{"formula": "the reaction Mo(acac)3(g) + 3/2 CH3CH(CH3)OH(g) → Mo(s) + 3/2 CH3C(CH3)O(g) + 6 C2H4(g) + 3 CO2(g)", "case": "acac: acetylacetonate", "xc": "RPBE//rev-vdW-DF2", "remark": "this method missed its lab check, putting depositions too far uphill", "electronic reaction energy [eV]": 3.18, "reaction free energy with each gas at 1 bar (200 °C) [eV]": -3.47, "reaction free energy with each gas at 1 bar (300 °C) [eV]": -4.72, "reaction free energy with each gas at 1 bar (400 °C) [eV]": -5.96}